Calculated properties

At the PBEsol level, RbPSSe2 (space group Immm) shows a lowest zone-centre optic mode frequency (negative when imaginary) of 18.09 cm⁻¹.
At the r²SCAN level, NbRuNiAl (space group I-4m2) shows a lowest zone-centre optic mode frequency (negative when imaginary) of 147.5 cm⁻¹.